Relaxed structures from a DFT study of Au on Si's site next to interstitial Fe in Si (Fd-3m)

They can include metastable forms and reference structures, such as a clean host or a free molecule. Learned potentials proposed many of the starting structures, and made any amorphous part.

A periodic cell (AuFeSi255, charge +1, net moment 2 μB), relaxed in DD-r2SCAN (8.5% exact exchange):
257
Lattice="-10.8755 10.8755 10.8755 10.8755 -10.8755 10.8755 10.8755 10.8755 -10.8755" pbc="T T T"
Si 10.86 8.156 -8.156
Si 9.508 6.794 -6.793
Si 6.795 9.523 -6.789
Si 12.211 9.501 -6.78
Si 9.51 12.237 -6.794
Si 5.44 5.441 -5.436
Si 10.869 5.437 -5.433
Si 8.154 8.161 -5.434
Si 5.438 10.888 -5.424
Si 10.863 10.88 -5.426
Si 4.082 4.084 -4.075
Si 9.512 4.077 -4.073
Si 6.797 6.799 -4.075
Si 12.234 6.792 -4.079
Si 4.082 9.52 -4.073
Si 9.508 9.518 -4.069
Si 6.798 12.253 -4.059
Si 4.086 14.948 -4.081
Si 5.443 2.729 -2.721
Si 2.739 5.439 -2.698
Si 8.157 5.44 -2.716
Si 13.596 5.434 -2.723
Si 5.441 8.16 -2.714
Si 10.876 8.158 -2.72
Si 2.721 10.878 -2.715
Si 8.155 10.883 -2.708
Si 5.439 13.619 -2.686
Si 3.985 17.663 -1.473
Si 4.067 1.374 -1.376
Si 9.517 1.355 -1.351
Si 14.954 1.363 -1.362
Si 20.383 1.362 -1.359
Si 1.361 4.082 -1.356
Si 6.799 4.082 -1.355
Si 12.235 4.076 -1.36
Si 9.518 6.798 -1.359
Si 14.951 6.795 -1.362
Si 6.797 9.52 -1.354
Si 4.081 12.239 -1.351
Si 4.09 6.801 -1.346
Si 5.429 0.044 0.002
Si 16.312 0.003 -0.001
Si 21.733 0.004 0.002
Si 2.718 2.727 0.004
Si 8.161 2.723 0
Si 13.595 2.718 -0.001
Si -0.001 5.442 0.001
Si 5.444 5.44 0.008
Si 10.878 5.438 -0.002
Si 2.719 8.159 0.001
Si 8.159 8.159 0.001
Si 0.001 10.876 -0.001
Si 5.439 10.879 0.007
Si 2.721 13.596 0.005
Si 5.354 16.388 -0.017
Si 2.664 19.046 -0.013
Si 1.326 1.388 1.349
Si 9.522 -1.37 1.371
Si 14.956 -1.357 1.36
Si 20.381 -1.359 1.361
Si 3.985 -1.246 1.37
Si 6.812 1.366 1.371
Si 12.238 1.358 1.362
Si 17.67 1.362 1.359
Si 4.079 4.082 1.363
Si 9.52 4.08 1.361
Si 14.954 4.078 1.359
Si 1.36 6.799 1.36
Si 6.8 6.801 1.362
Si 12.235 6.797 1.358
Si -1.358 9.516 1.359
Si 4.076 9.519 1.362
Si 9.517 9.519 1.359
Si 1.358 12.236 1.365
Si 6.799 12.24 1.363
Si 4.073 14.977 1.369
Si 1.348 17.665 1.367
Si 16.313 -2.714 2.723
Si 8.164 -0.006 2.717
Si 13.597 -0.001 2.722
Si 19.026 0.004 2.722
Si -0.019 2.736 2.725
Si 5.437 2.721 2.719
Si 10.876 2.715 2.717
Si 16.312 2.721 2.72
Si -2.722 5.442 2.721
Si 2.717 5.44 2.721
Si 8.154 5.436 2.715
Si 13.593 5.436 2.717
Si 0.002 8.159 2.719
Si 5.436 8.159 2.719
Si 10.875 8.156 2.715
Si -2.719 10.873 2.717
Si 2.721 10.88 2.723
Si 8.16 10.878 2.721
Si -0.006 13.59 2.72
Si 5.456 13.614 2.72
Si 2.697 16.305 2.727
Si 2.635 0.06 2.768
Si 6.798 -1.403 4.021
Si 9.585 -4.107 4.132
Si 14.957 -4.076 4.081
Si 12.24 -1.362 4.079
Si 4.086 1.362 4.085
Si 9.52 1.356 4.08
Si 14.956 1.36 4.08
Si -4.078 4.078 4.079
Si 1.359 4.08 4.079
Si 6.798 4.078 4.079
Si 12.235 4.078 4.077
Si -1.356 6.796 4.077
Si 4.078 6.798 4.079
Si 9.507 6.801 4.069
Si -4.076 9.512 4.075
Si 1.36 9.517 4.081
Si 6.795 9.52 4.076
Si -1.363 12.23 4.08
Si 4.083 12.248 4.071
Si 1.345 14.945 4.087
Si 4.073 17.663 4.055
Si 2.721 -2.723 5.436
Si 8.16 -2.743 5.416
Si 13.601 -2.718 5.444
Si 5.439 -0.032 5.413
Si 10.877 -0.006 5.437
Si -2.721 2.723 5.444
Si 2.715 2.72 5.443
Si 8.155 2.713 5.434
Si 13.591 2.714 5.437
Si 0.001 5.439 5.442
Si 5.436 5.437 5.436
Si 10.856 5.432 5.421
Si -2.715 8.157 5.434
Si 2.719 8.158 5.439
Si 8.151 8.157 5.434
Si 13.594 8.153 5.43
Si 0 10.876 5.441
Si 5.438 10.881 5.435
Si 10.878 10.867 5.44
Si -2.717 13.601 5.431
Si 2.72 13.595 5.437
Si 10.928 -5.45 5.484
Si 8.168 13.565 5.468
Si 9.525 -6.802 6.806
Si 6.799 -4.081 6.792
Si 12.267 -4.077 6.827
Si 4.081 -1.368 6.793
Si 9.509 -1.368 6.783
Si 6.798 1.341 6.78
Si 1.359 1.358 6.801
Si 12.235 1.356 6.799
Si -1.356 4.077 6.801
Si 4.081 4.077 6.797
Si 9.51 4.075 6.795
Si -4.064 6.786 6.791
Si 1.363 6.795 6.799
Si 6.795 6.798 6.795
Si 12.202 6.808 6.769
Si -1.358 9.508 6.802
Si 4.079 9.519 6.794
Si 9.507 9.516 6.795
Si -4.085 12.249 6.783
Si 1.361 12.234 6.799
Si 6.797 12.219 6.814
Si 4.083 14.961 6.785
Si 8.155 -0.011 8.149
Si 5.438 2.705 8.144
Si 13.511 5.389 8.097
Si -5.447 8.155 8.113
Si -2.714 10.902 8.13
Si 10.878 -8.159 8.166
Si 8.16 -5.439 8.154
Si 5.439 -2.726 8.154
Si 10.875 -2.719 8.152
Si 2.721 -0.004 8.154
Si 0.001 2.72 8.163
Si 10.863 2.708 8.152
Si -2.712 5.44 8.163
Si 2.721 5.435 8.158
Si 8.15 5.435 8.153
Si 0.006 8.156 8.164
Si 5.437 8.157 8.154
Si 10.858 8.155 8.153
Si 2.721 10.876 8.157
Si 8.153 10.864 8.168
Si 0 13.591 8.157
Si 5.438 13.598 8.151
Si 6.795 -6.795 9.512
Si 9.517 -4.077 9.513
Si 1.358 -1.358 9.515
Si 6.797 -1.365 9.513
Si 12.233 -1.358 9.515
Si -1.367 1.373 9.525
Si 4.082 1.355 9.512
Si 9.508 1.351 9.514
Si 1.364 4.078 9.519
Si 6.795 4.07 9.509
Si 12.211 4.061 9.531
Si -1.353 6.786 9.527
Si 4.081 6.797 9.514
Si 9.505 6.795 9.516
Si -4.069 9.529 9.503
Si 1.366 9.513 9.519
Si 6.793 9.51 9.522
Si -4.078 4.136 9.56
Si -2.698 8.183 10.849
Si 8.151 -8.153 10.875
Si 5.436 -5.438 10.873
Si 2.719 -2.72 10.873
Si 8.159 -2.719 10.873
Si 0 0.005 10.876
Si 5.441 -0.004 10.873
Si -2.716 2.74 10.9
Si 2.725 2.713 10.875
Si 8.154 2.715 10.872
Si 0.009 5.427 10.892
Si 5.437 5.434 10.871
Si 10.86 5.438 10.876
Fe -5.582 8.086 10.946
Si 2.725 8.154 10.878
Si 8.149 8.152 10.88
Si 0.006 10.869 10.877
Si 9.507 -6.788 12.232
Si 6.8 -4.081 12.232
Si 4.09 -1.372 12.231
Si 1.391 1.33 12.234
Si 6.797 1.356 12.233
Si 4.081 4.076 12.233
Si 9.508 4.074 12.239
Si 1.37 6.794 12.238
Si 6.793 6.795 12.238
Si -1.29 4.024 12.264
Au -3.938 6.674 12.358
Si -5.522 8.174 13.52
Si 5.444 -2.726 13.592
Si 2.739 -0.021 13.593
Si 0.053 2.672 13.607
Si 5.44 2.717 13.591
Si 2.727 5.434 13.598
Si 8.151 5.437 13.596
Si 0.009 8.141 13.605
Si -2.568 5.338 13.694
Si 4.082 1.357 14.949
Si 4.079 -4.081 14.95
Si 1.361 -1.363 14.95
Si -1.35 1.351 14.959
Si -4.041 4.05 14.982
Si 1.378 4.07 14.962
Si 6.793 4.079 14.953
Si 5.437 -5.437 16.311
Si 5.443 0.002 16.303
Si 2.733 2.716 16.317
Si -5.42 5.437 16.294
Si 4.067 -1.343 17.658
Si 1.355 1.366 17.667
Si 2.713 0.009 19.023
Si 1.337 -1.338 20.37

A periodic cell (AuFeSi255, net moment 3 μB), relaxed in DD-r2SCAN (8.5% exact exchange):
257
Lattice="-10.8755 10.8755 10.8755 10.8755 -10.8755 10.8755 10.8755 10.8755 -10.8755" pbc="T T T"
Si 10.866 8.158 -8.159
Si 8.152 10.883 -8.152
Si 9.511 6.796 -6.797
Si 6.795 9.518 -6.795
Si 12.212 9.512 -6.781
Si 5.438 5.44 -5.438
Si 10.872 5.437 -5.439
Si 8.155 8.158 -5.437
Si 5.439 10.878 -5.431
Si 10.862 10.881 -5.425
Si 4.078 4.083 -4.077
Si 9.515 4.082 -4.077
Si 6.797 6.798 -4.077
Si 12.245 6.798 -4.096
Si 4.079 9.513 -4.078
Si 9.509 9.515 -4.072
Si 6.793 12.236 -4.066
Si 4.083 14.951 -4.062
Si 5.438 2.73 -2.717
Si 10.883 2.729 -2.722
Si 2.725 5.441 -2.712
Si 8.157 5.441 -2.718
Si 13.605 5.44 -2.736
Si 5.438 8.157 -2.717
Si 10.884 8.155 -2.729
Si 8.154 10.874 -2.711
Si 5.44 13.595 -2.696
Si 4.065 1.372 -1.368
Si 14.96 1.37 -1.368
Si 20.384 1.364 -1.362
Si 6.797 4.085 -1.356
Si 12.247 4.087 -1.366
Si 4.081 6.799 -1.354
Si 9.523 6.798 -1.363
Si 6.795 9.514 -1.355
Si 4.071 12.224 -1.356
Si 9.515 12.231 -1.352
Si 4.058 17.622 -1.363
Si 9.533 1.377 -1.348
Si 6.777 14.962 -1.31
Si 5.413 0.034 0.013
Si 10.924 0.042 0.002
Si 16.314 0.007 -0.002
Si 21.737 0.007 0.001
Si 2.712 2.732 0.001
Si 8.158 2.728 0.002
Si 13.616 2.74 -0.004
Si 5.438 5.442 0.005
Si 10.883 5.44 -0.003
Si 2.711 8.155 -0.002
Si 8.162 8.156 -0.001
Si 5.435 10.87 0.005
Si 2.676 13.545 0.002
Si 2.684 19.056 0.013
Si 5.367 16.252 0.074
Si 14.957 -1.352 1.36
Si 20.383 -1.355 1.363
Si 9.578 -1.296 1.36
Si 3.935 -1.216 1.406
Si 1.309 1.409 1.351
Si 6.805 1.366 1.368
Si 12.269 1.391 1.362
Si 17.671 1.365 1.36
Si 4.073 4.086 1.363
Si 9.522 4.084 1.361
Si 14.968 4.092 1.361
Si 1.353 6.798 1.36
Si 6.8 6.8 1.361
Si 12.241 6.797 1.359
Si 4.07 9.512 1.36
Si 9.522 9.513 1.36
Si 1.327 12.201 1.362
Si 6.797 12.227 1.362
Si 4.014 14.891 1.36
Si 1.353 17.664 1.368
Si 10.881 -2.719 2.719
Si 16.313 -2.717 2.719
Si 8.175 0.013 2.715
Si 13.601 0.007 2.724
Si 5.435 2.728 2.717
Si 10.884 2.726 2.719
Si 16.315 2.724 2.724
Si -0.033 2.751 2.728
Si -2.729 5.447 2.727
Si 2.711 5.442 2.724
Si 8.158 5.441 2.718
Si 13.601 5.441 2.723
Si -0.006 8.154 2.724
Si 5.435 8.156 2.719
Si 10.882 8.154 2.72
Si -2.722 10.868 2.723
Si 2.711 10.868 2.724
Si 8.16 10.87 2.719
Si -0.008 13.585 2.72
Si 5.438 13.588 2.719
Si 2.705 16.294 2.715
Si 2.616 0.102 2.779
Si 6.789 -1.379 4.004
Si 14.955 -4.078 4.077
Si 12.24 -1.36 4.076
Si -1.369 1.369 4.088
Si 4.082 1.382 4.094
Si 9.523 1.37 4.081
Si 14.958 1.364 4.086
Si -4.079 4.08 4.089
Si 1.349 4.087 4.088
Si 6.798 4.082 4.078
Si 12.24 4.083 4.083
Si -1.362 6.797 4.089
Si 4.075 6.798 4.081
Si 9.515 6.799 4.077
Si -4.077 9.509 4.087
Si 1.354 9.511 4.086
Si 6.797 9.514 4.077
Si -1.365 12.229 4.083
Si 4.078 12.229 4.076
Si 9.525 12.223 4.08
Si 1.348 14.946 4.081
Si 10.899 -5.441 5.447
Si 2.737 -2.727 5.408
Si 8.151 -2.739 5.386
Si 13.598 -2.719 5.437
Si 5.445 -0.019 5.408
Si 10.877 -0.002 5.433
Si 8.156 2.722 5.436
Si 13.595 2.721 5.447
Si 5.436 5.439 5.438
Si 10.868 5.436 5.434
Si 2.716 8.155 5.444
Si 8.154 8.155 5.438
Si -5.435 10.869 5.447
Si -0.003 10.874 5.447
Si 5.437 10.871 5.437
Si 10.878 10.866 5.44
Si -2.718 13.601 5.434
Si 2.721 13.593 5.433
Si 8.159 13.57 5.447
Si -2.723 2.727 5.458
Si 2.712 2.732 5.451
Si -5.436 5.437 5.453
Si -0.009 5.441 5.458
Si -2.719 8.155 5.453
Si 6.798 -4.08 6.77
Si 12.247 -4.081 6.803
Si 4.084 -1.365 6.778
Si 9.501 -1.372 6.765
Si 6.796 1.349 6.78
Si 1.357 1.361 6.803
Si 12.233 1.355 6.798
Si -1.368 4.086 6.827
Si 4.079 4.085 6.804
Si 9.512 4.079 6.798
Si -4.061 6.779 6.816
Si 1.357 6.8 6.809
Si 6.796 6.797 6.798
Si 12.219 6.802 6.792
Si -6.795 9.513 6.815
Si -1.358 9.511 6.814
Si 4.08 9.515 6.797
Si 9.511 9.515 6.798
Si 1.363 12.236 6.798
Si 6.799 12.222 6.803
Si -4.084 12.25 6.792
Si 4.09 14.969 6.765
Si 8.156 -5.437 8.139
Si 5.442 -2.724 8.139
Si 10.866 -2.722 8.139
Si 2.725 -0.006 8.147
Si 8.153 -0.011 8.139
Si 5.439 2.71 8.147
Si 13.55 5.419 8.145
Si -2.702 10.919 8.146
Si 5.44 13.603 8.139
Si 10.873 -8.155 8.155
Si 13.591 -0.007 8.156
Si 0 2.718 8.168
Si 10.865 2.71 8.153
Si -2.723 5.441 8.21
Si 2.719 5.439 8.165
Si 8.153 5.436 8.158
Si -5.424 8.142 8.157
Si -0.001 8.153 8.18
Si 5.437 8.155 8.159
Si 10.864 8.156 8.158
Si 2.725 10.878 8.156
Si 8.152 10.869 8.164
Si 6.797 -6.792 9.504
Si 12.229 -6.791 9.513
Si 4.083 -4.078 9.505
Si 9.51 -4.079 9.504
Si 1.365 -1.364 9.51
Si 6.796 -1.365 9.505
Si 12.223 -1.366 9.508
Si 9.506 1.347 9.509
Si 4.082 1.353 9.51
Si 1.362 4.079 9.523
Si 6.796 4.071 9.512
Si 12.216 4.06 9.528
Si 4.08 6.798 9.521
Si 9.509 6.796 9.52
Si -4.029 9.536 9.513
Si 1.37 9.522 9.52
Si 6.794 9.513 9.522
Si -1.368 6.816 9.566
Si 8.15 -8.149 10.872
Si 5.444 -5.432 10.869
Si 10.867 -5.432 10.872
Si 2.725 -2.723 10.87
Si 8.15 -2.726 10.869
Si 0.008 -0.007 10.874
Si 5.441 -0.007 10.87
Si 10.853 -0.023 10.872
Si -2.712 2.714 10.89
Si 2.725 2.71 10.874
Si 8.154 2.711 10.872
Si 0.004 5.43 10.89
Si 5.438 5.432 10.874
Si 10.866 5.435 10.877
Fe -5.512 8.228 10.932
Si -2.658 8.227 10.95
Si 2.723 8.159 10.881
Si 8.152 8.155 10.881
Si 9.496 -6.778 12.233
Si 6.796 -4.078 12.234
Si 4.093 -1.374 12.233
Si 9.502 -1.374 12.236
Si 1.394 1.324 12.234
Si 6.797 1.352 12.235
Si 4.081 4.071 12.235
Si 9.51 4.072 12.237
Si 1.366 6.797 12.238
Si 6.794 6.794 12.236
Si -1.292 4.01 12.25
Au -3.977 6.696 12.262
Si -5.507 8.226 13.471
Si 5.444 -2.726 13.599
Si 2.742 -0.024 13.597
Si 0.051 2.667 13.599
Si 5.44 2.712 13.596
Si -2.618 5.337 13.603
Si 2.724 5.433 13.595
Si 8.153 5.436 13.594
Si -4.044 4.052 14.943
Si -6.778 6.805 14.88
Si -1.334 6.762 14.943
Si 4.084 -4.08 14.963
Si 1.368 -1.366 14.959
Si 4.084 1.35 14.958
Si 1.371 4.069 14.955
Si 6.794 4.079 14.952
Si 2.725 -2.723 16.323
Si 2.728 2.715 16.315
Si -5.418 5.443 16.261
Si 1.357 1.361 17.668
Si -1.356 4.075 17.663
Si 2.714 0.004 19.03
Si 1.346 -1.347 20.383

A periodic cell (AuFeSi255, charge -1, net moment 4 μB), relaxed in DD-r2SCAN (8.5% exact exchange):
257
Lattice="-10.8755 10.8755 10.8755 10.8755 -10.8755 10.8755 10.8755 10.8755 -10.8755" pbc="T T T"
Si 9.514 9.515 -9.514
Si 8.155 10.877 -8.155
Si 9.516 6.796 -6.797
Si 6.796 9.514 -6.798
Si 12.217 9.505 -6.775
Si 5.437 5.441 -5.438
Si 10.876 5.438 -5.436
Si 13.585 8.146 -5.423
Si 8.157 8.158 -5.436
Si 5.439 10.874 -5.437
Si 10.865 10.879 -5.426
Si 4.08 4.081 -4.075
Si 9.516 4.08 -4.079
Si 6.798 6.798 -4.077
Si 12.224 6.798 -4.066
Si 4.078 9.515 -4.079
Si 9.508 9.518 -4.068
Si 6.793 12.234 -4.077
Si 4.083 14.941 -4.081
Si 5.441 2.723 -2.721
Si 10.876 2.719 -2.72
Si 2.734 5.439 -2.703
Si 8.157 5.438 -2.717
Si 13.595 5.435 -2.722
Si 5.44 8.159 -2.717
Si 10.868 8.156 -2.71
Si 2.72 10.875 -2.717
Si 8.154 10.882 -2.71
Si 5.447 13.596 -2.709
Si 14.956 1.364 -1.362
Si 20.39 1.358 -1.357
Si 1.363 4.077 -1.356
Si 6.8 4.077 -1.356
Si 12.237 4.078 -1.36
Si 9.512 6.798 -1.353
Si 6.795 9.52 -1.355
Si 4.077 12.237 -1.358
Si 4.025 17.617 -1.446
Si 4.088 6.798 -1.349
Si 5.441 0.02 0.011
Si 10.893 0.012 0.006
Si 16.311 0 0.001
Si 21.746 0 0.001
Si 2.723 2.718 0.002
Si 8.161 2.717 0
Si 13.604 2.728 0.001
Si 0 5.439 0
Si 5.443 5.437 0.006
Si 10.877 5.437 0.001
Si 2.719 8.158 0
Si 8.155 8.16 0.004
Si 5.439 10.882 0.005
Si 2.71 13.58 0.011
Si -0.001 16.315 0.002
Si 2.706 19.037 -0.006
Si 4.069 14.96 1.337
Si 14.951 -1.36 1.358
Si 4.026 -1.273 1.415
Si 1.335 1.381 1.356
Si 6.814 1.357 1.371
Si 12.249 1.371 1.355
Si 17.672 1.36 1.359
Si 4.081 4.077 1.363
Si 9.519 4.077 1.36
Si 14.961 4.084 1.359
Si 1.361 6.797 1.359
Si 6.799 6.798 1.361
Si 12.236 6.798 1.36
Si 4.077 9.52 1.36
Si 9.516 9.521 1.361
Si 1.349 12.223 1.359
Si 6.798 12.247 1.362
Si -1.36 14.953 1.361
Si 1.369 17.666 1.366
Si 16.311 -2.719 2.719
Si 8.161 -0.024 2.715
Si 13.591 -0.003 2.72
Si -0.015 2.733 2.723
Si 5.439 2.714 2.719
Si 10.875 2.713 2.718
Si 16.313 2.719 2.721
Si -2.722 5.441 2.722
Si 2.719 5.437 2.72
Si 8.153 5.435 2.716
Si 13.595 5.437 2.72
Si 0.001 8.156 2.72
Si 5.441 8.159 2.716
Si 10.875 8.157 2.718
Si -2.719 10.874 2.719
Si 2.72 10.879 2.722
Si 8.157 10.882 2.72
Si 0.001 13.593 2.719
Si 5.446 13.618 2.717
Si 2.727 16.309 2.723
Si -0.001 19.03 2.717
Si 2.654 0.045 2.761
Si 6.769 -1.38 4.049
Si 4.069 -4.056 4.072
Si 14.951 -4.078 4.078
Si 12.227 -1.37 4.07
Si 9.511 1.348 4.073
Si -1.364 1.363 4.083
Si 4.083 1.362 4.092
Si 14.953 1.354 4.076
Si -4.079 4.077 4.082
Si 1.357 4.081 4.082
Si 6.796 4.075 4.08
Si 12.232 4.075 4.076
Si -1.357 6.797 4.08
Si 4.085 6.798 4.072
Si 9.507 6.798 4.071
Si -4.076 9.513 4.08
Si 1.362 9.517 4.078
Si 6.798 9.521 4.077
Si -1.359 12.236 4.076
Si 4.086 12.248 4.068
Si 1.36 14.955 4.077
Si 8.153 -2.733 5.41
Si 13.593 -2.718 5.439
Si 5.447 -0.009 5.436
Si 10.873 -0.007 5.435
Si -2.72 2.722 5.446
Si 2.717 2.722 5.444
Si 8.156 2.711 5.435
Si 13.592 2.713 5.435
Si -5.436 5.438 5.443
Si 0 5.439 5.444
Si 5.438 5.436 5.438
Si 10.86 5.434 5.424
Si -2.714 8.157 5.44
Si 2.729 8.156 5.429
Si 8.154 8.158 5.436
Si -5.435 10.878 5.434
Si 0.001 10.877 5.438
Si 5.438 10.881 5.436
Si 10.877 10.871 5.439
Si -2.717 13.609 5.423
Si 2.723 13.597 5.435
Si 10.907 -5.437 5.468
Si 8.155 13.565 5.468
Si 6.798 -4.08 6.786
Si 12.257 -4.082 6.819
Si 4.077 -1.361 6.795
Si 9.504 -1.371 6.782
Si 1.357 1.361 6.804
Si 6.793 1.358 6.798
Si 12.232 1.353 6.796
Si -1.364 4.084 6.809
Si 4.078 4.081 6.802
Si 9.511 4.074 6.794
Si -4.062 6.786 6.8
Si 1.374 6.801 6.786
Si 6.796 6.797 6.797
Si 12.21 6.8 6.776
Si -6.794 9.52 6.798
Si -1.355 9.516 6.8
Si 4.081 9.519 6.793
Si 9.514 9.514 6.799
Si 1.363 12.237 6.795
Si 6.801 12.214 6.818
Si -4.079 12.259 6.773
Si 4.086 14.964 6.785
Si 8.157 -5.438 8.15
Si 13.529 5.396 8.111
Si -5.434 8.146 8.137
Si 0.018 8.151 8.145
Si -2.723 10.909 8.123
Si 10.877 -8.158 8.161
Si 5.439 -2.724 8.15
Si 10.873 -2.719 8.151
Si 2.72 -0.002 8.157
Si 8.154 -0.008 8.15
Si -0.002 2.722 8.164
Si 5.439 2.719 8.158
Si 10.865 2.708 8.154
Si -2.714 5.442 8.181
Si 2.715 5.437 8.16
Si 8.155 5.436 8.156
Si 5.436 8.156 8.156
Si 10.871 8.156 8.157
Si -8.155 10.879 8.153
Si 2.722 10.876 8.156
Si 8.154 10.86 8.172
Si 5.438 13.597 8.151
Si 6.798 -6.795 9.511
Si 4.077 -4.078 9.513
Si 9.516 -4.08 9.512
Si 1.355 -1.356 9.518
Si 6.795 -1.364 9.512
Si 12.231 -1.361 9.513
Si 9.508 1.349 9.514
Si -1.372 1.375 9.528
Si 4.078 1.36 9.517
Si -4.107 4.109 9.537
Si 1.351 4.087 9.527
Si 6.796 4.079 9.518
Si 12.217 4.056 9.527
Si -1.349 6.826 9.511
Si 4.075 6.799 9.517
Si 9.514 6.795 9.517
Si -4.026 9.528 9.505
Si 1.362 9.519 9.513
Si 6.795 9.507 9.526
Si -6.794 12.234 9.512
Si -1.355 12.232 9.516
Si 8.154 -8.155 10.875
Si 5.441 -5.435 10.873
Si 2.719 -2.719 10.874
Si 8.156 -2.722 10.873
Si -0.003 0.006 10.876
Si 5.44 -0.002 10.873
Si 10.868 -0.009 10.876
Si -2.723 2.747 10.89
Si 2.717 2.718 10.875
Si 8.157 2.718 10.874
Si -0.017 5.44 10.884
Si 5.435 5.438 10.876
Si -5.463 5.467 10.894
Fe -5.572 8.108 10.924
Si -2.687 8.173 10.859
Si 2.714 8.155 10.877
Si 8.155 8.152 10.881
Si 9.507 -6.789 12.234
Si 6.799 -4.08 12.234
Si 4.088 -1.37 12.234
Si 9.512 -1.366 12.235
Si 1.381 1.338 12.239
Si 6.798 1.358 12.234
Si 4.075 4.079 12.235
Si 1.353 6.796 12.236
Si 6.794 6.796 12.236
Si -1.349 9.521 12.207
Si -1.33 4.054 12.272
Au -3.952 6.728 12.305
Si 5.443 -2.725 13.595
Si 2.734 -0.016 13.593
Si 0.031 2.689 13.594
Si 5.437 2.719 13.592
Si 2.715 5.438 13.595
Si 8.155 5.441 13.592
Si -5.463 8.138 13.566
Si -0.017 8.148 13.593
Si -2.649 5.368 13.664
Si 6.795 4.086 14.946
Si 4.081 -4.081 14.956
Si 1.363 -1.363 14.955
Si -1.353 1.358 14.96
Si 4.08 1.357 14.952
Si -4.041 4.053 14.979
Si 1.364 4.073 14.959
Si -1.329 6.76 14.979
Si 2.723 -2.72 16.314
Si 2.725 2.719 16.314
Si -5.429 5.44 16.29
Si 1.36 1.361 17.671
Si -1.353 4.073 17.675
Si 1.359 -1.353 20.385
